First-principles data

Formula, Space group, Theory, dE_g/d ln V of the lowest direct gap (HSE06) [eV]
tellurite (tellurium(IV) oxide), -, HSE06 under pressure (with r²SCAN's cells and pressures), 2.73
RbKTe, "P63/mmc, #194", HSE06 under pressure (with r²SCAN+rVV10's cells and pressures), -2.73
PbHgF6, "P312, #149", HSE06 under pressure (with r²SCAN's cells and pressures), -0.27
dirubidium telluride, "P63/mmc, #194", HSE06 under pressure (with r²SCAN+rVV10's cells and pressures), -2.59
Ca8Se7, "Fm-3m, #225", HSE06 under pressure (with r²SCAN's cells and pressures), -0.40
Ca3AlSb3, Cmce, HSE06 under pressure (with r²SCAN+rVV10's cells and pressures), 1.95
Cs5S2Cl, "Pna21, #33", HSE06 under pressure (with r²SCAN+rVV10's cells and pressures), -3.00
NaClO2, C2/c, HSE06 under pressure (with r²SCAN's cells and pressures), 1.27